Computed values

HSE06 run on orthorhombic Ag3ZrSe4 (Pmm2) finished: calculated band gap = 0.00 eV
PBE0 run on PbGeAs2 (I-42d) (remark: doubtful: the run may have ended in a false, metastable or unconverged electronic or spin state) finished: calculated band gap = 0.20 eV
PBEsol run on trigonal NbW2S2Se4 (P3m1) finished: calculated band gap = 0.00 eV
r2SCAN run on rhombohedral lanthanum yttrium oxide (LaYO3) (R-3) finished: calculated band gap = 4.53 eV
r2SCAN run on trigonal ScCu3P2 (P-3m1) finished: calculated band gap = 0.00 eV
r2SCAN run on tetragonal Cu2HgSiS4 (I-42m), at 8 GPa finished: calculated band gap = 0.95 eV
HSE06 run on triclinic Ni2Pd2Au3In2 (P-1), ordered P-1 structure with 43% unlike-atom pairs finished: calculated band gap = 0.00 eV
HSE06 run on rhombohedral Rb3TaSeTe3 (R3m), cell parameters taken from K3TaSeTe3 finished: calculated band gap = 2.04 eV